Simulation summary

crystal & case & functional & remark & ΔE_coads, both molecules before reaction, negative means bound [eV] & E_rxn (separated products vs. separated reactants) [eV] & E(separated products, best site found) − E(separated reactants) [eV] & energy of the adsorbed products relative to the separated reactants, before desorption [eV] & ΔE_des for release of both gas-phase products [eV] \\
\hline
α-cristobalite SiO2(101) with 4.9 single silanols per nm² & reaction O-SiH2(NEt2)* + H2O + H2O → O-SiH2(OH)* + HNEt2 + H2O (co-reactant's ligand exchange; following O-H* + SiH2(NEt2)2 → O-SiH2(NEt2)* + HNEt2; the grafted Si is bonded to one O of the surface), 1.63 nm² cell & rev-vdW-DF2//r²SCAN+rVV10 & not checked against measurements & -1.08 & -0.38 & -0.43 & -1.04 & 0.66 \\